Simulation summary

HSE06@PBE gives the (001) rock-salt YN surface (No. 225) (12.1-Å-thick slab) a conduction band minimum below the vacuum level of 2.58 eV.